Computed values

Within hybrid DFT (HSE06), an O vacancy near the interface of nitrided SiO2 on 4H-SiC(11-20) (z = 2.6 Å into a-SiO$_{2}$ (z = 0 at interface 1), bonding neighbors: 2 Si) (remark: one site in one model; one charge is only metastable; its rebonding leaves an atom further out short of a bond; not converged with the cell's size; this method missed its lab check) is found to have an E$_{t}$ − E$_{v}$ (+2/0), 4H-SiC of -0.22 eV, a depth of the +2/0 charge transition level below the conduction band edge of 4H-SiC of 3.36 eV, a trap energy E$_{T}$ − E$_{V}$ for the +2/0 transition, with respect to the a-SiO$_{2}$ valence band of 2.32 eV and an E$_{CBM}$(a-SiO$_{2}$) − ε(+2/0) of 5.15 eV.